With DFT (r2SCAN), we obtain for a TiP(10$\bar{1}$0) slab (space group P6$_3$/mmc) (terminated by P (out of Ti$_2$P), with 2 Ti (out of Ti$_2$P) and 2 P beneath) an outward displacement of the outermost P atoms relative to the slab centre of -0.13 angstrom.